| formula | space group | method | remark | energy of mixing ΔE_mix (reference states: Pt₂Ag and Ti₂Ag, both in space group Cmmm) [meV/atom] |
|---|---|---|---|---|
| TiPtAg | P2/m, No. 10 | DFT-LDA | doubtful: it includes the strain energy of another functional's geometry | -383.6 |